Simulation summary

At the B2GP-PLYP-D3(BJ)//ωB97X-D3(BJ) level, the gas-phase dissociative electron attachment e⁻ + ZrCp2 → ZrCp⁻ + Cp (remark: not checked against measurements) shows a thermochemical threshold energy at 0 K of 4.43 eV.
According to B2GP-PLYP-D3(BJ)//ωB97X-D3(BJ), the gas-phase dissociative ionization e⁻ + HfCp2(NH2)2 → HfCp(NH2)2⁺ + Cp + 2 e⁻ (remark: not checked against measurements) has a thermochemical threshold energy at 0 K of 9.64 eV.
At the CCSD(T)//ωB97X-D3(BJ) level, the dissociative attachment process e + AlF(OH)₂ → F + Al(OH)₂⁻ in the gas phase (remark: not checked against measurements) shows a thermochemical threshold energy at 0 K of 5.34 eV.
According to B2GP-PLYP-D3(BJ)//ωB97X-D3(BJ), the gas-phase dissociative electron attachment e⁻ + InMe2(NCO) → InMe2 + NCO⁻ (remark: not checked against measurements) has a thermochemical threshold energy at 0 K of 0.71 eV.
At the r2SCAN-D4//ωB97X-D3(BJ) level, the gas-phase dissociative electron attachment e⁻ + InMe2(OH) → InMe(OH)⁻ + CH3 (remark: not checked against measurements) shows a thermochemical threshold energy at 0 K of 0.79 eV.
According to ωB97M-V//ωB97X-D3(BJ), the dissociative attachment process e + HfCl(OH)₃ → Cl + Hf(OH)₃⁻ in the gas phase (remark: not checked against measurements) has a thermochemical threshold energy at 0 K of 4.97 eV.
At the r2SCAN-D4//ωB97X-D3(BJ) level, the gas-phase dissociative electron attachment e⁻ + SnCl2(NMe2) → SnCl(NMe2)⁻ + Cl (remark: not checked against measurements) shows a thermochemical threshold energy at 0 K of 1.54 eV.
According to B2GP-PLYP-D3(BJ)//ωB97X-D3(BJ), the gas-phase dissociative ionization e⁻ + Ni(CO)2(OH2) → Ni(CO)2 + H2O⁺ + 2 e⁻ (remark: not checked against measurements) has a thermochemical threshold energy at 0 K of 13.27 eV.
At the CCSD(T)//ωB97X-D3(BJ) level, the S⁻ + PbS⁺ ion-pair channel of gas-phase PbS₂ under electron impact (remark: not checked against measurements) shows a thermochemical threshold energy at 0 K of 8.54 eV.
At the r2SCAN-D4//ωB97X-D3(BJ) level, the gas-phase ion-pair formation e⁻ + SnCl2(OH)2 → SnCl2(OH)⁺ + OH⁻ + e⁻ (remark: not checked against measurements) shows a thermochemical threshold energy at 0 K of 10.45 eV.
According to B2GP-PLYP-D3(BJ)//ωB97X-D3(BJ), the dissociative attachment process e + MoOBr₃ → Br + MoOBr₂⁻ in the gas phase (remark: not checked against measurements) has a thermochemical threshold energy at 0 K of 0.84 eV.
At the B2GP-PLYP-D3(BJ)//ωB97X-D3(BJ) level, the gas-phase ion-pair formation e⁻ + HfF(NMe2)3 → HfF(NMe2)2⁺ + NMe2⁻ + e⁻ (remark: not checked against measurements) shows a thermochemical threshold energy at 0 K of 9.63 eV.
At the ωB97M-V//ωB97X-D3(BJ) level, gas-phase dissociative attachment (e + WO(NH₂)₂ → NH₂⁻ + WO(NH₂)) (remark: not checked against measurements) shows a thermochemical threshold energy at 0 K of 3.99 eV.
According to PBE0-D3(BJ)//ωB97X-D3(BJ), the gas-phase dissociative ionization e⁻ + SiMe3 → SiMe2⁺ + CH3 + 2 e⁻ (remark: not checked against measurements) has a thermochemical threshold energy at 0 K of 10.40 eV.
At the r2SCAN-D4//ωB97X-D3(BJ) level, the gas-phase dissociative electron attachment e⁻ + EtC≡CEt → CH3CH2CCCH2CH2 + H⁻ (parent molecule: 3-hexyne) (remark: not checked against measurements) shows a thermochemical threshold energy at 0 K of 3.42 eV.
At the B2GP-PLYP-D3(BJ)//ωB97X-D3(BJ) level, the gas-phase dissociative electron attachment e⁻ + TeHEt → TeH + C2H5⁻ (remark: not checked against measurements) shows a thermochemical threshold energy at 0 K of 2.43 eV.